Simulation summary

According to r2SCAN+rVV10, AlN(10-10) [P6₃mc] with a Ta₅B₆(010) [Cmmm] overlayer (remark: this method failed a lab check: work of separation) has a work of interfacial separation of 3.03 J/m2.
According to r2SCAN+rVV10, Si(111) [Fd-3m] with a BeS(110) [F-43m] overlayer has a work of interfacial separation of 0.89 J/m2 and an interfacial dipole shift of -0.25 eV.